DFT-PBEsol run on Ga5W2(100) surface (space group P4/mbm, #127), film 9.1 angstroms in thickness finished: mean nearest-neighbor separation = 2.595 Å, separation of the film's two opposite outermost atomic planes = 8.421 Å, shortest nearest-neighbor distance = 2.492 Å
DFT-PBEsol run on PtPdGe2 (space group Pmc21), (010) surface, 18.4 Å film finished: mean nearest-neighbor separation = 2.470 Å, separation of the film's two opposite outermost atomic planes = 17.12 Å, shortest nearest-neighbor distance = 2.431 Å
DFT-PBE run on HgPd2Pt(010) surface (space group C2/m, #12), film 8.7 angstroms in thickness finished: mean nearest-neighbor separation = 2.739 Å, separation of the film's two opposite outermost atomic planes = 7.674 Å, shortest nearest-neighbor distance = 2.673 Å
DFT-PBE run on ordered W0.5Mo0.5C(10-10) surface (space group P-3m1, #164), film 5.1 angstroms in thickness finished: mean nearest-neighbor separation = 2.110 Å, separation of the film's two opposite outermost atomic planes = 3.763 Å, shortest nearest-neighbor distance = 2.097 Å